| Compound | Space group | Case | Theory | Remark | Result |
|---|---|---|---|---|---|
| orthorhombic BaIn2S2Se2 | Cccm | neutral antisite barium on the indium sublattice (Ba_In), periodic cell with 28 atoms | optB88-vdW | doubtful | net spin moment of the cell 0.010 μB; largest spin moment on one atom 0.002 μB |
| monoclinic Cu5Ge (100) | C2/m | t_film = 7.6 Å | LDA | doubtful | density of states within about 0.2 eV of the Fermi level 0.262 states/eV per atom |
| rhombohedral LiAgPb2Cl6 | R3 | neutral antisite silver on the lead sublattice (Ag_Pb) (site 1 of 2), 40-atom supercell, elemental reference states | r2SCAN | - | formation energy 2.95 eV |
| Fe4Pd4Ni5 | - | (100)-oriented film, about 9 Å thick, orientation given in the ordered crystal's axes, with platinum in place of the outermost iron | HSE06 | doubtful: the cells may be in different spin or electronic states, so their differences needn't come from the stated change | work function 4.83 eV |
| orthorhombic MgAlGaO4 | Imma | - | SG4 | - | volume 10.0 Å³ per atom |
| tetragonal RhNi3Al4 (110) | P4/mmm | t_film = 6.1 Å | HSE06 | doubtful: it includes the strain energy of another functional's geometry | surface energy 1.83 J/m² |
| orthorhombic ordered Ga0.25Al0.75P | Amm2 | neutral phosphorus vacancy (V_P) (next to 4 Al), 32-atom supercell, elemental reference states | PET-OMat-S (machine-learned potential) | - | formation energy 3.83 eV |
| Nb6CoRh | Pm-3 | - | PBEsol | - | volume 16.2 Å³ per atom |